First-principles data

formula; space group; functional; isotropic shear modulus μ (Hill approximation) [GPa]; E_VRH [GPa]; elastic stiffness c11 [GPa]; elastic stiffness c12 [GPa]; elastic stiffness c13 [GPa]; elastic stiffness c33 [GPa]
Pb2SbI; R-3m; PBEsol; 18.17; 46.65; 62.23; 21.71; 27.17; 47.69